Simulation summary

AM05 predicts that La₂Ti₂O₇ [C2/m, no. 12] (remark: doubtful) has a reciprocal of the direction-averaged inverse hole effective mass of 1.528 m₀.
WC gives K2PdH6 [Fm-3m] (remark: doubtful) a reciprocal of the direction-averaged inverse hole effective mass of 2.692 m₀.
r²SCAN predicts that Li₃Ti₃Ir₃Sn₂Si [Imm2, no. 44] (remark: doubtful) has a reciprocal of the direction-averaged inverse hole effective mass of 0.811 m₀.
HSE gives SbAlF₆ [R3̄, no. 148] (remark: doubtful) a reciprocal of the direction-averaged inverse hole effective mass of 3.473 m₀.
TASK predicts that Sr3CdC4N8 [R-3m] (remark: doubtful) has a reciprocal of the direction-averaged inverse hole effective mass of 1.417 m₀.
GGA-PBEsol predicts that LiIBr₂ [P6₃/mmc, no. 194] has a reciprocal of the direction-averaged inverse hole effective mass of 1.087 m₀, a second-order elastic constant C11 of 21.58 GPa, a second-order elastic constant C12 of 8.44 GPa, a second-order elastic constant C13 of 12.28 GPa and a second-order elastic constant C33 of 94.78 GPa.
optB88-vdW gives ordered Ga₀.₈Al₀.₂N [R3m, no. 160] a reciprocal of the direction-averaged inverse hole effective mass of 0.453 m₀.
r²SCAN predicts that Cd3Zn5S8 [P3m1] has a reciprocal of the direction-averaged inverse hole effective mass of 0.621 m₀.
r²SCAN+D3(BJ) gives Ca₂TlIO₆ [R3, no. 146] (remark: doubtful) a reciprocal of the direction-averaged inverse hole effective mass of 4.433 m₀.
r²SCAN+rVV10 gives Sc₂Se₂Te [Immm, no. 71] a reciprocal of the direction-averaged inverse hole effective mass of 0.254 m₀.
r²SCAN+D3(BJ)-ATM predicts that NaAgGa₂S₂Te₂ [C2, no. 5] has a reciprocal of the direction-averaged inverse hole effective mass of 0.381 m₀.
r²SCAN predicts that ZnAlPO [Pca2₁, no. 29] has a reciprocal of the direction-averaged inverse hole effective mass of 0.798 m₀.